{"formula": "fcc Ni", "lab value": "bulk modulus = 186 GPa (300 K)", "xc": "EAM (force field)", "bulk elastic modulus [GPa]": 181}
{"formula": "CdSnO2", "sg": "I4mm", "xc": "DFT (LDA)", "bulk elastic modulus [GPa]": 90}
{"formula": "ordered In1.5Al1.5NAs2", "sg": "P3m1", "xc": "MACE-MPA-0 (machine-learned potential)", "bulk elastic modulus [GPa]": 73}
{"formula": "NaCl-type CdSe", "lab value": "bulk modulus = 74 GPa (6-coordinate, high-pressure phase)", "xc": "DFT (PBE)", "bulk elastic modulus [GPa]": 61}
{"formula": "purple plague (Al2Au)", "sg": "Fm-3m", "xc": "DFT (PBE)", "bulk elastic modulus [GPa]": 105}
{"formula": "ordered AlAs0.5Sb0.5", "sg": "R3m", "xc": "DFT (PBE)", "bulk elastic modulus [GPa]": 56}
{"formula": "Ga3AlP3Sb", "sg": "P3m1", "xc": "MACE-MPA-0 (machine-learned potential)", "bulk elastic modulus [GPa]": 68}
{"formula": "ordered In0.2Ga0.2Al0.6P", "sg": "Imm2", "xc": "GFN1-xTB (tight binding)", "bulk elastic modulus [GPa]": 71}
{"formula": "ordered W0.5Mo0.5N", "sg": "P-3m1", "xc": "PET-OMAD-S (machine-learned potential)", "bulk elastic modulus [GPa]": 358}
{"formula": "Sn", "sg": "Pm-3m", "lab value": "Sn (tetragonal, I41/amd): bulk modulus = 55.4 GPa (298 K)", "xc": "DFT (r2SCAN)", "bulk elastic modulus [GPa]": 54}
{"formula": "CaSc2SnO6", "sg": "R-3", "xc": "SevenNet-l3i5 (machine-learned potential)", "bulk elastic modulus [GPa]": 121}
{"formula": "CaPbSn2O6", "sg": "P4/mmm", "xc": "MACE-MPA-0 (machine-learned potential)", "bulk elastic modulus [GPa]": 149}